Computed values

AgIn2AsS2 [I-4m2]
functional: hybrid DFT (HSE06)
theoretical band gap: 0.78 eV